Calculations on F on C's site next to vanadium (V, which isn't a vacancy) on Si's site in 4H-SiC (space group P63mc) (4H polytype, charge +2, spin 1, on the hexagonal site of C and the quasi-cubic site of Si, about C1 symmetry, nucleus: C with 3 Si at 1.86 to 1.87 Å and 1 V at 2.03 Å, 2.03 Å from the atom with the most spin) with DD-PBE0 on HSE06 geometries yield an A_iso(¹³C) of -14.3 MHz, an axial component b of the carbon-13 hyperfine tensor (A∥ = a + 2b) of -0.47 MHz and a spin-up minus spin-down electron count in the atom's Voronoi cell of -0.007 electrons.